Calculated properties

Calculations on Ca2AuP (R3m, No. 160) with DFT (r2SCAN) yield a volume per atom of 27.1 Å³ per atom.